First-principles data

We ran r²SCAN-D4//PBE0-D3(BJ) on the gas-phase reaction LaCp2(vinyl) → LaCp2 + vinyl (remark: not checked against measurements) and found that its bond dissociation enthalpy at 298 K is 303.7 kJ/mol.
When the gas-phase reaction Si(vinyl)Cl3 → SiCl3 + vinyl is calculated with r²SCAN-D4//PBE0-D3(BJ) (remark: not checked against measurements), the bond dissociation enthalpy at 298 K is 384.9 kJ/mol.
When the gas-phase reaction GeCl4(NH2Me) → GeCl4 + MeNH2 is calculated with PBE0-D3(BJ) (remark: not checked against measurements), the bond dissociation enthalpy at 298 K is 33.9 kJ/mol and the reaction entropy at 298 K and 1 bar is 152 J/(mol K).
When the gas-phase reaction ZrF(OH)3 → Zr(OH)3 + F is calculated with PBE0-D3(BJ) (remark: not checked against measurements), the bond dissociation enthalpy at 298 K is 632.6 kJ/mol and the reaction entropy at 298 K and 1 bar is 131 J/(mol K).